We ran r²SCAN on an In atom (bonded to 6 O; 2.99 Å from the defect) at interstitial H (charge -1; as a hydroxyl; nearest metals Ga at 2.5 Å, In at 2.7 Å, In at 2.8 Å, In at 3.0 Å and In at 3.1 Å) in amorphous In-Ga-O with In:Ga = 2:1 (remark: such values missed their lab check, which had only other elements; a learned potential made the glass; it may ionize in a larger cell; metals trap two of the electrons, and in HSE06 such forms are almost never as stable as charge +1; includes a lasting rearrangement of the glass) and found that its quadrupole coupling C_Q of ¹¹⁵In is 318 MHz and its field-gradient asymmetry η is 0.17.